DFT results

| compound | space group | case | functional | remark | rate of change of the formation energy with equibiaxial tensile strain in (001), charge +1, Fermi level at the top of the valence band [meV/%] | strain derivative of the defect formation energy for uniaxial stress along [100] (tensile strain positive), charge state +1, E_F at the VBM, minimum over defect orientations [meV/%] | formation energy change per unit tensile strain under [100] uniaxial stress, highest value over orientations, q = +1, E_F at the valence band maximum [meV/%] |
|---|---|---|---|---|---|---|---|
| ZrSiO4 | I41/amd | Al on Si's site next to interstitial H, in its lowest form at each charge | hybrid DFT (HSE06) | the supercell may bias an open shell's anisotropy; not checked against measurements | -68 | -34 | -31 |